wurtzite AlN [P63mc], Ge on Al's site next to Zn on Al's site, charge +1, spin 1/2, about C1 symmetry, nucleus: Al with 4 N at 1.86 to 1.90 Å, 1.9 Å from the atom with the most spin; DD-PBE0 on HSE06 geometries; quadrupole coupling eQVzz/h of ²⁷Al -3.99 MHz; net spin on the atom (in its Voronoi cell) -0.001 electrons
θ-Al2O3 [C2/m], Hf on Al's site next to a vacancy of Al, charge -1, spin 1/2, on the Al site with 4 O at a mean 1.77 Å and the Al site with 6 O at a mean 1.93 Å, about Cs symmetry, nucleus: Al with 6 O at 1.80 to 2.08 Å, part of the defect, 6.32 Å from the atom with the most spin; DD-PBE0 on HSE06 geometries; quadrupole coupling eQVzz/h of ²⁷Al -11.1 MHz; net spin on the atom (in its Voronoi cell) 0.000 electrons